DFT results

Q: What does RPBE + dilute-defect thermodynamics give for interstitial Cu (Cu_i) in CuAl2 (copper dialuminide) (I4/mcm) (most stable open-site configuration found, dumbbells excluded) (remark: not checked against measurements)?
A: The E_f^eff (300 °C, stoichiometric) is 1.01 eV, the effective defect formation energy E_f,eff from the local Arrhenius slope of concentration at 300 °C, off-stoichiometric with 0.2 at.% excess Al is 1.40 eV and the effective defect formation energy E_f,eff from the local Arrhenius slope of concentration at 300 °C, off-stoichiometric with 0.2 at.% excess Cu is 0.63 eV.

Q: What does HSE06 on r2SCAN+rVV10 geometries give for zinc and tungsten co-doped zinc blende AlN, 6.25 at.% Zn and 2.08 at.% W on the cation sublattice (cell and ions relaxed to zero stress, single Al44Zn3WN48 SQS cell) (remark: not checked against measurements)?
A: The ΔE_VBM with respect to the wurtzite phase (aligned at anion sites) is 0.01 eV and the conduction band minimum relative to that of the wurtzite phase, anion-aligned is 0.29 eV.

Task: estimate the r2SCAN-D4//ωB97X-D3(BJ) result for the process MoFCl4(g) + e⁻ → MoCl4(g) + F⁺(g) + 2e⁻ (remark: not checked against measurements).
Answer: 0 K thermochemical limit for the reaction 21.10 eV

Q: What does r2SCAN on r2SCAN+rVV10 geometries give for a W atom (bonded to 6 F, and to Ru of the surface) of intact adsorbed WF6 on bare RuAl(110) (coverage 1.00 per nm²) (remark: partly dissociated, with a bond stretched by over 18%; at best metastable, as a reacted form is lower)?
A: The ground-state Bader charge of W is 2.42 e, the Bader charge of W with the core hole (hole charge included) is 2.04 e and the Bader electrons gained by the adsorbate upon core-hole creation (overestimates the charge transfer) is 1.18.

Task: estimate the rev-vdW-DF2 result for monolayer WS2 on monolayer MoS2 at 0° twist with AbA CaC stacking (first letter is the lowest site, anion sites in capitals, strained into a common cell, applied E⊥ = D/ε_0, positive toward the top layer, atoms fixed) (remark: not checked against measurements).
Answer: calculated Eg at 2 V/nm 1.131 eV

Q: What does r²SCAN give for charge-compensated Ba-doped tetragonal Hf0.5Zr0.5O2 (P42/nmc) with Ba on 6.25% of cation sites and vacancies on 3.12% of O sites (lattice-matched to the polar phase's (111) plane under -2% biaxial strain, own minimum-energy orientation, cation disorder from a single Hf15Zr15Ba2O62 SQS) (remark: the same calculation in r2SCAN+rVV10 missed its lab check; the tetragonal cell is distorted, and is tetragonal only on average)?
A: The mean static relative permittivity at constant strain is 26.1, the clamped static out-of-plane κ for a fourfold axis about 55° to the film normal is 26.4, the lowest principal low-frequency permittivity at constant strain, electronic plus ionic is 24.4, the middle principal static relative permittivity at fixed strain is 26.5 and the largest principal static εr at constant strain is 27.5.

Task: estimate the transition-state theory with Eckart tunneling on PW6B95-D3(BJ)//ωB97X-D3(BJ) result for the gas-phase reaction CH3CH2OH + SiF(OSiH3)3 → HF + Si(OSiH3)3(OCH2CH3) (second reactant: a molecular model of a fluoride; surface modeled: silica) (remark: not checked against measurements).
Answer: common logarithm of the high-pressure limiting rate coefficient in cm³ molecule⁻¹ s⁻¹ at 100 °C -27.4, common logarithm of the high-pressure limiting rate coefficient in cm³ molecule⁻¹ s⁻¹ at 200 °C -25.1, common logarithm of the high-pressure limiting rate coefficient in cm³ molecule⁻¹ s⁻¹ at 300 °C -23.5 and common logarithm of the high-pressure limiting rate coefficient in cm³ molecule⁻¹ s⁻¹ at 400 °C -22.3

Q: What does TASK on r2SCAN geometries give for F-43m InAs containing 5.6×10²⁰ cm⁻³ of B_In defects (3.12% of In sites) (without spin-orbit coupling, r2SCAN+rVV10 cell size and shape kept as before doping, periodically spaced neutral dopants) (remark: not checked against measurements)?
A: The dopant-induced VB edge shift (host-core reference) is -0.001 eV, the spectral weight retained by the valence band edge is 96 %, the projection of the VBM state onto B is 0.3 %, the doping-induced conduction band edge shift (aligned at the host cores) is -0.152 eV, the conduction-band-edge spectral weight after doping is 93 % and the B character of the CBM is 2.8 %.

Task: estimate the HSE06 on r2SCAN geometries result for an O atom (bonded to 1 In, 1 Ga and 1 Zn; 1.60 Å from the defect) at interstitial H (charge +1; as a hydroxyl; nearest metals Zn at 2.2 Å, Ga at 2.4 Å, Zn at 2.4 Å, In at 2.6 Å and In at 2.8 Å) in amorphous In-Ga-Zn oxide (In:Ga:Zn = 2:1:1) (remark: such values missed their lab check; a learned potential made the glass).
Answer: ¹⁷O quadrupolar coupling constant C_Q 3.54 MHz

Task: estimate the r2SCAN with a full core hole result for an O atom (neighbours In at 2.07 Å (which has 5 O), In at 2.13 Å (5 O), In at 2.16 Å (6 O)) in non-crystalline In–Ga–Zn oxide with [In]:[Ga]:[Zn] = 4:2:3 (1 eV broadening applied, energies calibrated with the experimental ZnO peak, for defect-free quenched realization 3 after reorganising to a lower-energy structure) (remark: not checked against measurements; a learned potential made the glass).
Answer: oxygen K-edge photoabsorption cross section at peak 1 of 3 1.21 Mb, O K-edge XAS intensity at the top of peak 2 of 3 (as a cross section) 0.59 Mb and O K-edge XAS peak height (absolute cross section, 3rd of 3 peaks) 0.43 Mb

Task: estimate the transition-state theory on ωB97M-V//r2SCAN+rVV10 result for the reaction MeSO3H → O3SMe* + H* (by O-H scission, opening one of the surface's Si-O bonds; MeSO3H = methanesulfonic acid) on amorphous SiO2 with 4.1 OH per nm² (1.45 nm² cell, gas at 10 Pa) (remark: r2SCAN+rVV10 missed its lab check on sticking probabilities; a lower path may exist; one patch of a glass that a learned potential made; the slab has a lower form; with estimated vibrations).
Answer: lg(k/s⁻¹) for the reaction starting from the adsorbed state, 250 °C -1.3

Q: What does r2SCAN ΔSCF on r2SCAN+rVV10 geometries give for a Hf atom (bonded to 4 Cl, and to O of the surface) of intact adsorbed HfCl4 on pristine MgO(100) (adsorbate coverage of 0.71 per nm²) (remark: not checked against measurements; a bond of the surface opens; less sure for a transition metal in a compound)?
A: The initial-state Hf 4f7/2 chemical shift referenced to Hf bonded to 4 Cl atoms in the free HfCl4 molecule is -1.46 eV.

Q: What does LAK on r2SCAN geometries give for an O atom (neighbours Zn at 2.03 Å (which has 5 O), In at 2.04 Å (5 O), Zn at 2.05 Å (4 O), Zn at 2.11 Å (4 O); 2.87 Å from the defect) at interstitial H (charge -1; as H on metal; nearest metals Zn at 1.7 Å, Zn at 1.8 Å, In at 2.7 Å, Zn at 2.7 Å and Zn at 2.9 Å) in amorphous In-Zn oxide (In:Zn = 1:3) (remark: such values missed their lab check; a learned potential made the glass; usually not the lowest form at this charge; the sign means little, as η is near 1)?
A: The ¹⁷O quadrupolar coupling constant C_Q is 2.05 MHz and the η (EFG) is 0.96.

Task: estimate the HSE06 result for a N antisite on the Ga site (NGa) in hexagonal gallium nitride (charge +1, spin 1/2, about C3v symmetry, nucleus: N with 3 Ga at 1.87 Å, 2.5 Å from the atom with the most spin).
Answer: ¹⁴N isotropic hyperfine coupling constant 31.1 MHz, axial part b of the ¹⁴N hyperfine interaction (A∥ = a_iso + 2b) 10.2 MHz, quadrupolar coupling constant CQ for nitrogen-14 -0.69 MHz, quadrupole asymmetry parameter 0.00, Voronoi spin population of the atom 0.203 electrons and s-orbital spin population in the atom's PAW sphere 0.013 electrons

Task: estimate the B2GP-PLYP-D3(BJ)//ωB97X-D3(BJ) result for the gas-phase dissociative ionization e⁻ + GaH2(SiMe3) → GaH2⁺ + SiMe3 + 2 e⁻ (remark: not checked against measurements).
Answer: 0 K thermochemical limit for the reaction 9.92 eV

Q: What does harmonic transition-state theory on r2SCAN+rVV10//rev-vdW-DF2 give for fluorine transfer from adsorbed TaF2 to the N-terminated ε-TaN(10-11) surface to form adsorbed TaF (remark: the same calculation in rev-vdW-DF2 missed its lab check on barriers)?
A: The log10 of the rate constant of the forward reaction in s⁻¹ at 200 °C is 6.1, the log10 of the rate constant of the forward reaction in s⁻¹ at 300 °C is 7.3, the log10 of the rate constant of the forward reaction in s⁻¹ at 400 °C is 8.2 and the log₁₀(k_−1/s⁻¹), reverse step, per site with θ = 1 for each reacting adsorbate, T = 300 °C is 5.9.